Simulation summary

Within r²SCAN+rVV10, an ordered Hg₀.₅Cd₀.₅Te₀.₇₅Se₀.₂₅(001) slab (space group Pmm2) (remark: may be polar) is found to have an E_surf of 0.7 J m-2.
The (20-21) surface of Y3CuSiSe7 (space group P63) was studied in r2SCAN meta-GGA, where its E_surf equals 0.6 J m-2.
a CuZr₄Se₄S₄(311) slab (space group F4̄3m) was studied in r2SCAN meta-GGA, where its E_surf equals 0.6 J m-2.
Within r2SCAN meta-GGA, the (001) surface of Ta8Re4Au3 (space group I4/mmm) is found to have an E_surf of 1.5 J m-2.
The (101) face of Ba₃Y₂MoO₉ (barium yttrium molybdenum oxide) (space group Immm) was studied in r2SCAN meta-GGA, where its E_surf equals 1.0 J m-2.
Within r2SCAN meta-GGA, the (211̄) face of La₂ScGaO₆ (lanthanum scandium gallium oxide) (space group P2₁/c) is found to have an E_surf of 1.3 J m-2.
a Mn₇Si₂B₆(111) slab (space group Pmmn) was studied in r2SCAN meta-GGA, where its E_surf equals 2.2 J m-2.
Within r2SCAN meta-GGA, the (01-12) surface of Dy31SbO48 (space group R3) is found to have an E_surf of 1.3 J m-2.
Within r²SCAN+U+rVV10, the (010) surface of AgV2O6 (space group P-1) is found to have an E_surf of 0.3 J m-2.
The (112) face of V₅B₆ (vanadium boride) (space group Pmma) was studied in r2SCAN meta-GGA, where its E_surf equals 3.3 J m-2.
an iron monoboride(001) slab (space group I4₁/amd) was studied in r2SCAN meta-GGA, where its E_surf equals 2.4 J m-2.
Within r2SCAN meta-GGA, the (301) face of ScTi₅N₃ (scandium titanium nitride) (space group Pmn2₁) is found to have an E_surf of 2.5 J m-2.
Within r2SCAN meta-GGA, a Ga₃BO₆(101) slab (space group Pnma) is found to have an E_surf of 1.2 J m-2.
a caesium tungstate(001) slab (space group Pnma) (same orientation, cut at a different position) was studied in r2SCAN meta-GGA, where its E_surf equals 0.3 J m-2.
Within r2SCAN meta-GGA, the (100) surface of ThP2O7 (space group P212121) is found to have an E_surf of 0.8 J m-2.
an Ag₈CuMg₁₅Ga₇TiS₃₂(101) slab (space group P1) was studied in r2SCAN meta-GGA, where its E_surf equals 0.6 J m-2.
a Cu₂CdSiS₄(120) slab (space group Pmn2₁) was studied in r2SCAN meta-GGA, where its E_surf equals 0.3 J m-2.
Within r²SCAN+rVV10, the (0001) face of Mg₂SnTe₃ (magnesium tin telluride) (space group P6₃/mmc) (remark: may be polar) is found to have an E_surf of 1.2 J m-2.
Within r2SCAN meta-GGA, the (100) surface of BaSiSe3 (space group Pnma) is found to have an E_surf of 0.4 J m-2.
Within r2SCAN meta-GGA, the (20-1) surface of Fe7Ga3 (space group C2/m) is found to have an E_surf of 1.9 J m-2.
The (001) face of MgAl₃SnN₅ (magnesium aluminum tin nitride) (space group P2₁) was studied in r2SCAN meta-GGA (remark: may be polar), where its E_surf equals 2.1 J m-2.
The (0001) face of BaHf₆N₉ (barium hafnium nitride) (space group R3̄) was studied in r2SCAN meta-GGA, where its E_surf equals 0.7 J m-2.
Within r2SCAN meta-GGA, the (001) surface of Pd2CuHg2 (space group I4/mmm) is found to have an E_surf of 0.4 J m-2.
Within r2SCAN meta-GGA, an intermetallic GdNi₄Al(110) slab (space group Cmmm) is found to have an E_surf of 1.9 J m-2.
The (201) face of Sm₂BeGa₂O₇ (samarium beryllium gallium oxide) (space group P4̄2₁m) was studied in r2SCAN meta-GGA, where its E_surf equals 1.4 J m-2.
Within r2SCAN meta-GGA, the (112̄6) face of Zr₃N (zirconium nitride) (space group R3̄c) is found to have an E_surf of 2.0 J m-2.
Within r²SCAN+U+rVV10, the (101̄0) face of Tl₂TiF₆ (thallium titanium fluoride) (space group P3̄m1) is found to have an E_surf of 0.3 J m-2.
Within r²SCAN+rVV10, an ordered GaSb₀.₂₅As₀.₇₅(101̄0) slab (space group P3m1) is found to have an E_surf of 0.7 J m-2.
Within r2SCAN meta-GGA, an intermetallic BaAg₅Al₇(011) slab (space group Imm2) is found to have an E_surf of 0.9 J m-2.
Within r2SCAN meta-GGA, a thenardite-type cadmium orthosilicate(111) slab is found to have an E_surf of 0.8 J m-2.
The (211) surface of RbWO3 (space group Pm-3m) was studied in r2SCAN meta-GGA, where its E_surf equals 0.8 J m-2.
The (100) surface of Ni3InN (space group Pm-3m) (no spin) was studied in r²SCAN+rVV10, where its E_surf equals 1.6 J m-2.